According to r2SCAN, V6SiAs in Pm-3 has a minimum V–V interatomic distance of 2.30 angstrom, a V–Si nearest-neighbor distance of 2.61 angstrom and a V–As nearest-neighbor distance of 2.64 angstrom.
In experiments on Cu3AsSe4 (I-42m), the band gap is 0.88 eV (298 K). At the HSE06 level, orthorhombic Cu3AsSe4 in Pmn21, #31 shows a theoretical direct band gap of 0.15 eV, a theoretical SOC-corrected band gap of 0.08 eV and a theoretical min. direct gap (incl. SOC) of 0.08 eV.
At the r2SCAN level, monoclinic Ba8In6O17 in C2/m, #12 shows an elastic constant C11 of 131 GPa, an elastic constant C12 of 78.1 GPa, an elastic constant C13 of 52.0 GPa, an elastic constant C22 of 155 GPa, an elastic constant C23 of 73.4 GPa and an elastic constant C33 of 121 GPa.
According to r2SCAN, orthorhombic Ca2Ag5Al4 in Fmmm, #69 has an ε_2 at 3 eV excluding the intraband (Drude) term of 8.3 and an ε_2 at 5 eV excluding the intraband (Drude) term of 4.2.
According to r2SCAN+rVV10, hexagonal Tb5Sb3 in P63/mcm, #193 has a mean Bader effective charge Q_B of Tb of 1.14 e and a mean Bader effective charge Q_B of Sb of -1.89 e.
According to r2SCAN, monoclinic Ba2Ca(HPO4)2(H2PO4)2 in P21/c, #14 has an elastic constant C44 of 29.4 GPa, an elastic constant C55 of 30.7 GPa, an elastic constant C66 of 30.5 GPa, an elastic constant C15 of -5.3 GPa, an elastic constant C25 of -3.7 GPa and an elastic constant C35 of 0.1 GPa.
At the r2SCAN+rVV10 level, monoclinic K2UTe3 in C2/m, #12 shows an elastic constant C44 of 17.9 GPa, an elastic constant C55 of 17.3 GPa, an elastic constant C66 of 16.4 GPa, an elastic constant C15 of -6.5 GPa, an elastic constant C25 of 8.2 GPa and an elastic constant C35 of 1.1 GPa.
According to r2SCAN, monoclinic SrIn2Sn in P21/m, #11 has a shear elastic modulus of 11.9 GPa, a modulus of elasticity of 32.1 GPa, a transverse contraction ratio of 0.35, a crystallographic density D_x of 5.80 g/cm³, a bulk modulus of 35.3 GPa and a universal elastic anisotropy (A_U) of 1.4.
According to r2SCAN+U, Cs3Rb2PuF9 in P-3m1 has a V/N of 25.3 A^3/atom.
According to r2SCAN, CoU2S5 in C2/c has an elastic constant C46 of 5.9 GPa.
According to r2SCAN, Ti2NiPtGe2 in Pm has a Ge 4s orbital occupancy per atom of 1.5, an occupied Ge 4s band centre relative to the VBM of -8.95 eV, a Ge 4p orbital occupancy per atom of 3.2 and an occupied Ge 4p band centre relative to the VBM of -3.05 eV.
According to r2SCAN shifted to the HSE06 gap, orthorhombic CsTeF5 in Pnma, #62 has a long-wavelength refractive index of 1.53, a clamped-ion dielectric permittivity ε(∞) of 2.35, a RI at 589 nm of 1.55, a static electronic birefringence of 0.072, a birefringence at 589 nm of 0.076 and an Abbe number of 51.
According to r2SCAN, Sr2Pd3ZnGa4 in P-4m2 has a real part of the dielectric function at 633 nm of -11 and an imaginary dielectric function ε_2(633 nm) of 12.
At the r2SCAN level, the 119Sn Mössbauer spectrum of BaCaSn6 in P-6m2 shows an average Mössbauer isomer shift (IS) referenced to CaSnO3 or SnO2 of 2.52 mm/s.
At the r2SCAN level, triclinic Bi6O5F8 in P1, #1 shows a theoretical direct band gap of 3.46 eV and a theoretical SOC-corrected band gap of 2.90 eV.
At the r2SCAN shifted to the HSE06 gap level, orthorhombic SrZnOSe in P212121, #19 shows a long-wavelength refractive index of 2.15, a clamped-ion dielectric permittivity ε(∞) of 4.64, a RI at 589 nm of 2.24, a static electronic birefringence of 0.113, a birefringence at 589 nm of 0.133 and an Abbe number of 18.